1. germanium (Ge), Ta$_\text{Ge}$, net magnetization 1 μB (q = 0), 2 μB (q = -1): HISS ΔQ (0/-1) 0.98 amu^½ Å, largest single-atom relaxation between charge states 0 and -1 0.03 Å
2. H at an interstitial site near the interface between HfO$_2$/SiO$_2$ and strained Si$_{0.75}$Ge$_{0.25}$(001) (in-plane lattice parameter of Si), in Si$_{0.75}$Ge$_{0.25}$, 6.6 Å from the lower Si$_{0.75}$Ge$_{0.25}$(001)/SiO$_2$ interface (no. 4), bonded to 2 Si for q = +1 and 1 Si for q = -1: HSE06 (remark: one site in one model; a metastable level; this method missed its lab check; includes rebonding) ΔQ (0/-1) 6.3 amu^½ Å
3. monoclinic ZrO2 (P21/c), S on O's site, on the O site with 3 Zr neighbours at a mean 2.09 Å, net spin 0 μB at charge +2 and 1 μB at charge +1: DD-r2SCAN (remark: it has rearranged away from the named sites; one charge is never the lowest (negative U)) ΔQ (+2/+1) 3.78 amu^½ Å, largest single-atom relaxation between charge states +2 and +1 0.40 Å
4. elemental silicon (Si), B$_\text{Si}$–V$_\text{Si}$, net magnetization 0 μB (q = +1), 1 μB (q = 0): DD-r2SCAN ΔQ (+1/0) 3.30 amu^½ Å, largest single-atom relaxation between charge states +1 and 0 0.33 Å